Simulation summary

We ran GGA-PBEsol on Nb₃Ru₈Al [R3m] and found that its density of states within about 0.4 eV of the Fermi level is 1.102 states/eV per atom.
When WTaSe₂Te₂ [P3m1] is calculated with r²SCAN (remark: doubtful), the density of states within about 0.4 eV of the Fermi level is 0.423 states/eV per atom.
When ordered Hf₀.₇₅Zr₀.₂₅Mo₂ [R3m] ((0001) plane strained biaxially by +1.6%, remaining dimensions unchanged) is calculated with GGA-PBEsol, the density of states within about 0.4 eV of the Fermi level is 0.608 states/eV per atom, the energy relative to the unstrained cell is 12.64 meV/atom and the mean in-plane stress, positive in tension is 6.961 GPa.
When Mo₃O [P3̄1c] (pressure: 4.5 GPa) is calculated with GGA-PBEsol, the density of states within about 0.4 eV of the Fermi level is 0.796 states/eV per atom.
We ran r2SCAN+D3(BJ)-ATM on Sn3Ge3As8 [R-3m] (at 0.5 GPa) and found that its density of states within about 0.4 eV of the Fermi level is 0.496 states/eV per atom.
When Ti2SSe3 [P3m1] is calculated with DFT-LDA, the density of states within about 0.4 eV of the Fermi level is 0.322 states/eV per atom.
We ran GGA-PBEsol on V5B2Si [I4/mcm] (+2% uniaxial strain along [110]) and found that its density of states within about 0.4 eV of the Fermi level is 0.490 states/eV per atom, its energy relative to the unstrained cell is 5.491 meV/atom and its uniaxial stress, positive in tension is 7.989 GPa.
We ran GGA-PBEsol on Ge₄WSnO₈ [P2/m] and found that its density of states within about 0.4 eV of the Fermi level is 0.196 states/eV per atom.
When Mo₃CrN₄ [C2/m] (uniaxial strain ∥ [0001]: +0.5%) is calculated with GGA-PBEsol, the density of states within about 0.4 eV of the Fermi level is 0.541 states/eV per atom, the largest spin moment on one atom is 0.951 μB, the energy relative to the unstrained cell is 0.437 meV/atom and the uniaxial stress, positive in tension is 3.214 GPa.
When Hf₃Ta₃Al₆C₁₀ [P3̄m1] is calculated with GGA-PBEsol, the density of states within about 0.4 eV of the Fermi level is 0.172 states/eV per atom.
When TaMo₃S₈ [P6̄m2] is calculated with DFT-LDA, the density of states within about 0.4 eV of the Fermi level is 0.175 states/eV per atom.
We ran GGA-PBE on HfNb₂N₃ [P2/m] (pressure: 15 GPa) and found that its density of states within about 0.4 eV of the Fermi level is 0.391 states/eV per atom.